According to DFT (LDA), perovskite CaTiO3 with 4 K at Ca sites and 4 Ta at Ti sites among 8 formula units (single quasirandom atomic arrangement, relaxed to σ_ij = 0) (remark: not checked against measurements; the perovskite cell's tilts and polarity may come from its cation order) has an energy with respect to 0.5 CaTiO3 + 0.5 KTaO3 in their perovskite phases of 188.9 meV per formula unit.